Calculated properties

[HSE] ZB indium monoarsenide: In self-force constant (same in all directions) = 8.4 eV/Å²
[GGA-PBEsol] C (carbon) (space group Fd-3m), In_{C}, defect charge +1, spin magnetic moment 2 μB (remark: rough, as its spin state depends on the k-points): on-site spring constant k_min of indium in the most compliant direction = 33.3 eV/Å², In self-force constant in the principal direction of intermediate stiffness = 33.3 eV/Å², on-site force constant of In along the stiffest direction = 47.2 eV/Å²
[HSE] alpha-aluminium oxide (space group R-3c), In_{Al}, relaxed off-site In configuration, -2 charge state: on-site spring constant k_min of indium in the most compliant direction = 8.0 eV/Å², In self-force constant in the principal direction of intermediate stiffness = 18.6 eV/Å², on-site force constant of In along the stiffest direction = 18.6 eV/Å²
[HSE] zinc-blende GeSi, In_{Si}, ordered structure, -1 charge state: In self-force constant (same in all directions) = 11.0 eV/Å²
[GGA-PBEsol] rock-salt magnesium monoxide, In_{Mg}, net charge +1 e: In self-force constant (same in all directions) = 21.4 eV/Å²
[HSE] β-trisilicon tetranitride (space group P6_3/m), In_{Si}, charge state -3, In relaxed off-center, resembling an interstitial–vacancy pair (remark: its small supercell probably lowers the symmetry): on-site spring constant k_min of indium in the most compliant direction = 7.1 eV/Å², In self-force constant in the principal direction of intermediate stiffness = 9.0 eV/Å², on-site force constant of In along the stiffest direction = 18.8 eV/Å²
[GGA-PBEsol] cubic gallium monophosphide, In_{Ga}, zero net charge: In self-force constant (same in all directions) = 10.2 eV/Å²
[r²SCAN] 4H-carborundum, In_{Si}, 4H host, defect with net charge -1 on the hexagonal silicon lattice site: on-site spring constant k_min of indium in the most compliant direction = 20.5 eV/Å², In self-force constant in the principal direction of intermediate stiffness = 21.1 eV/Å², on-site force constant of In along the stiffest direction = 21.1 eV/Å²
[GGA-PBEsol] AlSb (aluminium antimonide) (space group F-43m), In_{Al}, zero net charge (remark: its small supercell probably lowers the symmetry): on-site spring constant k_min of indium in the most compliant direction = 7.4 eV/Å², In self-force constant in the principal direction of intermediate stiffness = 7.4 eV/Å², on-site force constant of In along the stiffest direction = 7.5 eV/Å²
[r²SCAN] c-indium sesquioxide, In site with C2 symmetry: on-site spring constant k_min of indium in the most compliant direction = 12.9 eV/Å², In self-force constant in the principal direction of intermediate stiffness = 16.6 eV/Å², on-site force constant of In along the stiffest direction = 19.3 eV/Å²
[HSE] c-boron nitride, In_{B}, zero net charge (remark: from a small supercell, whose images affect the defect strongly): In self-force constant (same in all directions) = 42.1 eV/Å²